[PET-OMat-S (machine-learned potential)] MgTaAu2 (I4/mmm): energy of formation = -0.16 eV/atom
[r²SCAN+rVV10] NiSc2S4 (C2/m, No. 12) (remark: not the ground state): energy of formation = -1.68 eV/atom